| Compound | Space group | Functional | Result |
|---|---|---|---|
| tetragonal BeCdSe2 | P41212 | r²SCAN+rVV10 | cell volume per atom 22.8 Å^3/atom |
| monoclinic Cd6Cs12Te11 | Cm | r²SCAN+rVV10 | E_f -1.04 eV per atom |